1. Al4Sc2As5Se (#5): AM05 (remark: doubtful: it includes the strain energy of another functional's geometry) ΔE_mix vs. C2/m Sc6As5Se and C2/m Al6As5Se 82.33 meV atom⁻¹
2. AgW3 (#221), neutral silver on the tungsten site (Ag_W), 32-atom cell: LDA DOS near E_F (about ±0.4 eV) 0.581 states/eV per atom
3. SnZn3Ca4 (#166): PBEsol DOS near E_F (about ±0.2 eV) 0.686 states/eV per atom, VRH shear modulus G 20.70 GPa, polycrystalline Young's modulus (Hill) 52.65 GPa, elastic stiffness coefficient c11 75.65 GPa, elastic stiffness coefficient c12 26.49 GPa, elastic stiffness coefficient c13 14.56 GPa
4. Mg5Zn3 (C2/m), Ga substituting for Zn (next to 8 Mg and 4 Zn), 1 in 12: optB88-vdW (remark: doubtful: it includes the strain energy of another functional's geometry) substitution energy 0.02 eV